Computed values

Compound, Case, Method, Remark, ⁶⁷Zn NMR quadrupolar coupling parameter C_Q [MHz], EFG asymmetry parameter η
amorphous Ga-Zn oxide (Ga:Zn = 1:1), "Zn atom (bonded to 4 O at 1.95 to 2.06 Å), defect-free, quenched sample 3", r2SCAN, such values missed their lab check; a learned potential made the glass, 20.6, 0.44